First-principles data

[r2SCAN's bands fitted to HSE06's (with spin-orbit coupling)] Pt₄Ge₃SiTe₄ (space group R3), temperature: 300, bands: hse06, carriers: holes, doping: 19: band-gap energy of the bands employed, from HSE06 with spin-orbit coupling (SOC) = 0.58 eV
[r2SCAN's bands fitted to HSE06's (with spin-orbit coupling)] Mg3N2 (space group Ia-3): band-gap energy of the bands employed, from HSE06 with spin-orbit coupling (SOC) = 2.75 eV
[r2SCAN's bands fitted to HSE06's (with spin-orbit coupling)] CdSb2 (space group I4122), temperature: 300, bands: hse06, carriers: holes, doping: 19: band-gap energy of the bands employed, from HSE06 with spin-orbit coupling (SOC) = 0.34 eV
[r2SCAN's bands fitted to HSE06's (with spin-orbit coupling)] ordered Mg₀.₅Cd₀.₅Sb₂ (space group F222), temperature: 900, bands: hse06, carriers: electrons, doping: 19: band-gap energy of the bands employed, from HSE06 with spin-orbit coupling (SOC) = 0.94 eV
[r2SCAN's bands fitted to HSE06's (with spin-orbit coupling)] MgGa₂SiAs₄ (space group I4̄2m): band-gap energy of the bands employed, from HSE06 with spin-orbit coupling (SOC) = 1.52 eV
[r2SCAN's bands fitted to HSE06's (with spin-orbit coupling)] In₂SiTe (space group I4̄2d), temperature: 600, bands: hse06, carriers: holes, doping: 19: band-gap energy of the bands employed, from HSE06 with spin-orbit coupling (SOC) = 0.91 eV
[r2SCAN's bands fitted to HSE06's (with spin-orbit coupling)] Cu6HgTi2Se8 (space group P-4m2), temperature: 300, bands: hse06, carriers: electrons, doping: 19: band-gap energy of the bands employed, from HSE06 with spin-orbit coupling (SOC) = 1.26 eV
[r2SCAN's bands fitted to HSE06's (with spin-orbit coupling)] ordered Hg₀.₅Zn₀.₅Te (space group I4̄2d), temperature: 900, bands: hse06, carriers: holes, doping: 19: band-gap energy of the bands employed, from HSE06 with spin-orbit coupling (SOC) = 0.71 eV
[r2SCAN's bands fitted to HSE06's (with spin-orbit coupling)] magnesium ditelluride (MgTe₂) (space group Pbca), temperature: 600, bands: hse06, carriers: holes, doping: 19: band-gap energy of the bands employed, from HSE06 with spin-orbit coupling (SOC) = 1.61 eV
[r2SCAN's bands fitted to HSE06's (with spin-orbit coupling)] CdSb₂Br₂ (space group R3̄m), temperature: 900, bands: hse06, carriers: electrons, doping: 19: band-gap energy of the bands employed, from HSE06 with spin-orbit coupling (SOC) = 1.01 eV
[r2SCAN's bands fitted to HSE06's (with spin-orbit coupling)] GaSbTe (space group Pnma), temperature: 900, bands: hse06, carriers: holes, doping: 19: band-gap energy of the bands employed, from HSE06 with spin-orbit coupling (SOC) = 1.60 eV
[r2SCAN's bands fitted to HSE06's (with spin-orbit coupling)] Tl₃InTe₄ (space group I4̄2m), temperature: 600, bands: hse06, carriers: electrons, doping: 19: band-gap energy of the bands employed, from HSE06 with spin-orbit coupling (SOC) = 0.28 eV
[r2SCAN's bands fitted to HSE06's (with spin-orbit coupling)] ordered Sn₀.₅Ge₀.₅S (space group Cmcm): band-gap energy of the bands employed, from HSE06 with spin-orbit coupling (SOC) = 1.08 eV
[r2SCAN's bands fitted to HSE06's (with spin-orbit coupling)] AgGaTeS (space group Pna21), temperature: 900, bands: hse06, carriers: electrons, doping: 19: band-gap energy of the bands employed, from HSE06 with spin-orbit coupling (SOC) = 1.62 eV
[r2SCAN's bands fitted to HSE06's (with spin-orbit coupling)] kesterite Ag₂CdSnSe₄, temperature: 300, bands: hse06, carriers: holes, doping: 19: band-gap energy of the bands employed, from HSE06 with spin-orbit coupling (SOC) = 0.83 eV
[r2SCAN's bands fitted to HSE06's (with spin-orbit coupling)] Cu2TiTe3 (space group Pmmn), temperature: 600, bands: hse06, carriers: holes, doping: 19: band-gap energy of the bands employed, from HSE06 with spin-orbit coupling (SOC) = 0.93 eV
[r2SCAN's bands fitted to HSE06's (with spin-orbit coupling)] AgGaTe2 (space group I-42d), temperature: 600, bands: hse06, carriers: holes, doping: 19: band-gap energy of the bands employed, from HSE06 with spin-orbit coupling (SOC) = 1.00 eV
[r2SCAN's bands fitted to HSE06's (with spin-orbit coupling)] Sn₃As₃P (space group I2₁3), temperature: 900, bands: hse06, carriers: holes, doping: 19: band-gap energy of the bands employed, from HSE06 with spin-orbit coupling (SOC) = 1.18 eV
[r2SCAN's bands fitted to HSE06's (with spin-orbit coupling)] wurtzite beryllium telluride (space group P6₃mc), temperature: 900, bands: hse06, carriers: electrons, doping: 19: band-gap energy of the bands employed, from HSE06 with spin-orbit coupling (SOC) = 2.60 eV
[r2SCAN's bands fitted to HSE06's (with spin-orbit coupling)] Be₂Sn₂As₃P (space group C2): band-gap energy of the bands employed, from HSE06 with spin-orbit coupling (SOC) = 1.26 eV
[r2SCAN's bands fitted to HSE06's (with spin-orbit coupling)] Ga₂GeS (space group I4̄2d), temperature: 900, bands: hse06, carriers: holes, doping: 19: band-gap energy of the bands employed, from HSE06 with spin-orbit coupling (SOC) = 1.45 eV
[r2SCAN's bands fitted to HSE06's (with spin-orbit coupling)] Ag₂MgSiTe₄ (space group I4̄), temperature: 600, bands: hse06, carriers: electrons, doping: 19: band-gap energy of the bands employed, from HSE06 with spin-orbit coupling (SOC) = 1.59 eV
[r2SCAN's bands fitted to HSE06's (with spin-orbit coupling)] NaYSnTe₃ (space group C2/m), temperature: 600, bands: hse06, carriers: holes, doping: 19: band-gap energy of the bands employed, from HSE06 with spin-orbit coupling (SOC) = 0.69 eV
[r2SCAN's bands fitted to HSE06's (with spin-orbit coupling)] YScTe₂Se₂ (space group C2/c), temperature: 600, bands: hse06, carriers: electrons, doping: 19: band-gap energy of the bands employed, from HSE06 with spin-orbit coupling (SOC) = 1.11 eV